DFT results

PW91 predicts that IrCo2Ni (space group Pmmm) (remark: not the ground state) has a DOS near E_F (about ±0.2 eV) of 1.497 states/eV per atom, an average Fermi velocity of 2.442 10⁵ m/s, a spin polarization near the Fermi level of -33.34 % and a maximum local spin moment of 1.624 μ_B.
GGA-PBE gives the CoFe2 (001) surface (space group #69) (t_film = 12.1 Å) a DOS near E_F (about ±0.2 eV) of 0.787 states/eV per atom, a spin polarization near the Fermi level of -55.37 % and a maximum local spin moment of 2.697 μ_B.
GGA-PBEsol gives the CrNbGe (10-10) surface (space group #189) (t_film = 17.4 Å) (remark: doubtful) a DOS near E_F (about ±0.2 eV) of 0.735 states/eV per atom.
LDA gives the HfSe (11-20) surface (space group #187) (t_film = 8.7 Å) a DOS near E_F (about ±0.2 eV) of 0.657 states/eV per atom.
RPBE predicts that FeMnTe2 (space group #164) (remark: doubtful) has a DOS near E_F (about ±0.2 eV) of 0.442 states/eV per atom and a spin polarization near the Fermi level of 47.20 %.
GGA-PBE gives B1 BiY a DOS near E_F (about ±0.2 eV) of 0.151 states/eV per atom and an average Fermi velocity of 6.989 10⁵ m/s.
GGA-PBEsol predicts that the (0001) surface of MoAlSi (space group P3212) (8.8 Å film) has a DOS near E_F (about ±0.2 eV) of 0.656 states/eV per atom.
GGA-PBEsol gives the CuAl (11-20) surface (space group #187) (t_film = 5.5 Å) (remark: doubtful) a DOS near E_F (about ±0.2 eV) of 0.483 states/eV per atom.
GGA-PBEsol gives IrMn3 (space group #194) a DOS near E_F (about ±0.2 eV) of 1.058 states/eV per atom.
r²SCAN predicts that CuO (space group #131) has a DOS near E_F (about ±0.2 eV) of 0.554 states/eV per atom and an average Fermi velocity of 2.953 10⁵ m/s.
optB86b-vdW predicts that the Tl3Th (111) surface (space group #221) (t_film = 11.0 Å) (remark: doubtful) has a DOS near E_F (about ±0.2 eV) of 0.453 states/eV per atom.
PBE+D3(BJ) gives the Al2CuMg (001) surface (space group #63) (t_film = 14.2 Å) a DOS near E_F (about ±0.2 eV) of 0.373 states/eV per atom.
GGA-PBE predicts that the CuNiCo (100) surface (space group #12) (t_film = 18.3 Å) has a DOS near E_F (about ±0.2 eV) of 1.021 states/eV per atom, a spin polarization near the Fermi level of -66.47 % and a maximum local spin moment of 1.727 μ_B.
GGA-PBEsol predicts that the B2 AlNi (110) surface (t_film = 8.2 Å) has a DOS near E_F (about ±0.2 eV) of 0.523 states/eV per atom.
vdW-DF-cx gives the Ni2B (101) surface (space group #140) (t_film = 6.4 Å) a DOS near E_F (about ±0.2 eV) of 0.647 states/eV per atom.
r²SCAN predicts that the FeNi (11-20) surface (space group #187) (t_film = 4.9 Å) has a DOS near E_F (about ±0.2 eV) of 0.639 states/eV per atom and a maximum local spin moment of 3.143 μ_B.